First-principles data

When InAl5Sb6 (P3m1, #156) is calculated with LDA, the calculated smallest direct gap is 0.741 eV. When RuPtNi2Al4 (R-3m) is calculated with SevenNet-0 (machine-learned potential), the formation energy is -0.82 eV/atom. We ran PBEsol on aluminum tantalate (C2/c, #15) and found that its density is 8.008 g/cm³, its mean distance to the nearest neighbour is 1.846 Å, its lattice constant a is 6.346 Å, its lattice constant b is 10.01 Å, its lattice constant c is 4.708 Å and its β of the conventional cell is 131.1 °. Experiment gives AlTaO4 (alumotantite, Pbcn) a density of 7.47 g/cm³. We ran PET-MAD-S 1.6 (machine-learned potential) on TaSi2CGe2 (P3m1, #156) and found that its elastic constant C44 is 34.31 GPa.